First-principles data

## Pca2_1 ZrO2 (101) slab in vacuum (4 cation layers), polarization along the c axis, (1×2) surface cell, 1 O²⁻ added to the positive side and 1 removed from the negative side per 74 Å²
r2SCAN+rVV10 results
remark: not checked against measurements; it may have no barrier to the lower form; only metastable
relative polar displacement (film center/bulk, along P_bulk): 128 %
magnitude of the in-plane relative cation–anion displacement in the middle of the slab: 0.237 Å
polar displacement of cations relative to anions at the film center, toward the positive surface: 0.288 Å

## a free-standing (110) film of 8 cation layers cut from polar orthorhombic (Pca21) HfO2, polar axis c, at -1.5% biaxial strain, bare
r2SCAN+rVV10 results
remark: not checked against measurements
relative polar displacement (film center/bulk, along P_bulk): 96 %
magnitude of the in-plane relative cation–anion displacement in the middle of the slab: 0.290 Å
size of the out-of-plane polar shift between the cation and anion sublattices in the middle of the film: 0.000 Å